rutile stannic oxide (P4_2/mnm), Au_Sn, charge -1, spin 1, about D2h symmetry, nucleus: Sn with 6 O at 2.02 to 2.08 Å, 3.2 Å from the atom with the most spin, mean of 2 alike; HSE06 (remark: the ground state is unsure; the isotropic part lacks core polarization); Fermi contact term of the ¹¹⁹Sn hyperfine interaction: 80.5 MHz; ¹¹⁹Sn dipolar hyperfine coupling T (A∥ = a_iso + 2T): -3.70 MHz